* pristine TiN (100) facet, surface Ti atom (bonded to 5 N, and to O of the adsorbate; level with the adsorbate-free surface's top heavy atom) beside intact adsorbed N2O, surface concentration Γ = 0.86 nm⁻²: r²SCAN+rVV10 (remark: at best metastable, as a reacted form is lower) length of the shortest titanium–nitrogen bond 2.08 Å, longest Ti-N bond distance 2.20 Å, length of the Ti-O bond to the adsorbed species 2.14 Å
* hydroxylated m-ZrO2(-111) slab carrying 4.5 bridging OH per nm², reaction O-H* + HfCp2Cl2 → O-Hf(C5H5)Cl2* + CpH (HfCp2Cl2 = dichlorobis(cyclopentadienyl)hafnium), 1.33 nm² supercell: ωB97M-V//r²SCAN+rVV10 (remark: r2SCAN+rVV10 missed its lab check on barriers; a higher saddle may lie on the way; a lower path may exist; other bonds change too) transition-state energy referenced to the reactants at infinite separation -0.32 eV, largest barrier from a minimum on the path itself 1.64 eV
* isolated Ru adatom on clean β-Mo2N(001): rev-vdW-DF2 nearest Mo neighbor distance at the minimum-energy binding site 2.40 Å, vertical adatom height in the most favourable adsorption site, referenced to the clean surface's outermost atom 1.33 Å, net atomic charge from Bader analysis at the most stable site -0.49 e, adatom local spin magnetic moment, magnitude, by Hirshfeld analysis at the energetically most favourable site 0.00 μ_B
* Mg segregant at the Σ11 (113)[1-10] STGB in fcc Cu, 1 solute atom per 0.85 nm²: PBEsol (remark: only its sign in r2SCAN was checked against measurements) Rice-Wang change in work of separation per solute atom, solute at its most stable site on either fracture surface (negative if embrittling) -0.60 eV
* regular In-O bond near the a-Al2O3/a-In3GaZn2O8 interface, 1.7 Å into the amorphous In3GaZn2O8 from interface 1, total charge 0, reaction: among the atoms of In-O + HF, a step that breaks In-O, Zn-O, O-Al and O-H and forms Ga-F, In-O, In-O and O-H: r2SCAN (remark: one path at one site in one model; a more direct path may be much lower; not checked against measurements) TS energy referenced to the separated reactants, neutral site and gas-phase HF 0.72 eV
* free-standing (101) slab of tetragonal (P42/nmc) HfO2 with 6 cation layers, 1 Mg on Hf sites and 1 O vacancy per 45 Å² cell, dopants in the innermost layers, clean surfaces, indices of the 3.6 × 3.6 × 5.2 Å bulk cell: one-shot HSE06 on r²SCAN+rVV10 orbitals and geometries (remark: not checked against measurements; includes the doped film's leaving its phase) solution energy (taking up rock-salt MgO and giving off monoclinic HfO2) -0.434 eV per Mg
* WC [P-6m2], freestanding 0.44 nm thick membrane with (11-20) surface orientation, made, 3 monolayers: PBEsol on rescaled r²SCAN geometries (remark: this method missed its lab check on elements' work functions) work function Φ 4.63 eV
* diamond cubic Si [Fd-3m], interstitial C, charge +1, spin 1/2, about C2v symmetry, nucleus: Si with 4 Si at 2.35 to 2.36 Å, 7.02 Å from the atom with the most spin, mean of 4 alike: PBEsol on HSE06 geometries (remark: another electronic state than HSE06's; the isotropic part lacks core polarization) ²⁹Si Fermi contact term -1.73 MHz, anisotropic part b of the silicon-29 hyperfine interaction (where A∥ = a + 2b) -1.19 MHz
* thermal ALD of MoSi2 on Si-terminated tetragonal MoSi2(112) from Mo(N(CH3)2)4, then SiH4, then H2, doses: 10 Pa for 2 s then 100 Pa for 10 s then 100 Pa for 10 s, with 5 s purges: a mean-field microkinetic model on optB88-vdW//rev-vdW-DF2 (worse than guessing on published processes) (remark: this model missed its lab check; growth from the precursor alone may be false; the model has no sink for the precursor's carbon, so any that stays limits growth; no growth of MoSi2, with solid Si3N4 favoured; that may be false, as this functional puts deposition too far uphill) net number of Mo atoms deposited per unit area per cycle at 100 °C 0.00 atoms/nm², net number of Si atoms deposited per unit area per cycle at 100 °C 0.00 atoms/nm²
* β-Si3N4 [P63/m], interstitial Al, charge +3, no free-carrier scattering, 1e20 defects/cm³: r²SCAN + T-matrix and Boltzmann transport (remark: this method missed its lab check on dopants that give free carriers; the defect's scattering is probably a little low; this method makes the pure crystal's conductivity far too high) mean phonon-defect scattering rate at 2 THz (force-constant perturbation only) 0.39 ns⁻¹, mean phonon-defect scattering rate at 3 THz (force-constant perturbation only) 4.6 ns⁻¹, mean phonon-defect scattering rate at 4 THz (force-constant perturbation only) 7.8 ns⁻¹, mean phonon-defect scattering rate at 6 THz (force-constant perturbation only) 110 ns⁻¹, mean phonon-defect scattering rate at 8 THz (force-constant perturbation only) 100 ns⁻¹, mean phonon-defect scattering rate at 12 THz (force-constant perturbation only) 110 ns⁻¹
* BuNH2 adsorbed on bare Mo(110), adsorbed without dissociation, 0.89/nm²: r²SCAN+rVV10 shortest bond length between an N atom of the adsorbate and an Mo atom of the surface 2.31 Å, largest change in d(C–N) from the free to the adsorbed molecule 0.022 Å, largest-magnitude change in C-C bond length on adsorption (signed) -0.014 Å, largest change in d(C–H) from the free to the adsorbed molecule 0.014 Å
* Pt2Al3 [P-3m1], random vacancies on the Pt sublattice, 15% of Pt sites, equivalent to 6.0 per 100 total lattice sites: PBEsol r.m.s. atomic displacement √⟨u²⟩ relative to the lattice sites 0.07 Å, largest principal strain against the perfect crystal at equal volume (in any cell, uncertain by up to 2 points) 0.4 %
* CHC overlayer on CoSi2(110) with both Co and Si exposed, surface cell area 1.21 nm²: rev-vdW-DF2 (remark: not checked against measurements; the surface itself rearranges) adlayer formation energy per adsorbate at 13.2/nm², with gaseous CH4 and H2 as reference states 4.00 eV
* [Al(C2H4NO2)(OH)(H2O)3]⁺ dissolved in water, octahedral, singlet, ligand bound by 1 amine N and 1 carboxyl O; ligand, in any protonation state: glycinate: B3LYP-D4/C-PCM with no outer waters Al–O(carboxyl) bond length 1.875 Å, bond distance between the aluminum centre and the ligand's amine N atom 2.022 Å, r(Al-OH) 1.772 Å, shortest bond distance between aluminum and an aqua ligand 1.965 Å, maximum Al–O distance to coordinated water 1.990 Å
* CuAl2 [I4/mcm], magnesium incorporated on the copper sublattice (MgCu): optB86b-vdW on r²SCAN geometries (remark: not checked against measurements) solution energy of Mg relative to bulk Mg and bulk Cu 1.48 eV
* aqueous cleavage of the Si-O bond of Si(OH)2-O in the ring Si(OH)2O(Si(OH)2O)3 (a cluster model of SiO2) by water, associative pathway in pure water, 3 extra explicit H2O: LC-ωPBE-D3(BJ)/SMD//B3LYP-D4 (remark: this method missed its lab check; the change with temperature is unreliable) common logarithm of the transition-state theory (TST) rate per bond per second in pure water at 80 °C 0.7, common logarithm of the transition-state theory (TST) rate per bond per second in pure water at 160 °C 1.1